## triclinic Nd2Mn3Sb4S12 [P-1]
r2SCAN meta-GGA results
formation energy per atom: -1.03 eV atom⁻¹

## rhombohedral Mn4PuS8 [R-3m]
r2SCAN meta-GGA results
formation energy per atom: -1.08 eV atom⁻¹

## tetragonal Rb2NaNi2F7 [I4/mmm]
r2SCAN+U results
formation energy per atom: -2.66 eV atom⁻¹

## orthorhombic Cu3CoO6 [Cmmm]
r2SCAN+U results
formation energy per atom: -0.75 eV atom⁻¹

## trigonal Pt2ZrO6 [P-31m]
r2SCAN meta-GGA results
formation energy per atom: -1.60 eV atom⁻¹

## tetragonal Sr6MgAl [I4/mmm]
r2SCAN meta-GGA results
formation energy per atom: -0.04 eV atom⁻¹

## tetragonal HfZr3Pd2 [P4mm]
r2SCAN meta-GGA results
formation energy per atom: -0.50 eV atom⁻¹

## monoclinic La5Cu [C2/m]
r2SCAN meta-GGA results
formation energy per atom: -0.03 eV atom⁻¹

## BaCu2F8 [I422]
r2SCAN meta-GGA results
formation energy per atom: -2.30 eV atom⁻¹

## HfTiNbPt [P4mm]
r2SCAN meta-GGA results
formation energy per atom: -0.56 eV atom⁻¹

## monoclinic Li6Yb(BO3)3 [P21/c]
r2SCAN meta-GGA results
formation energy per atom: -2.61 eV atom⁻¹

## hexagonal BaCuP [P-6m2]
r2SCAN meta-GGA results
formation energy per atom: -0.89 eV atom⁻¹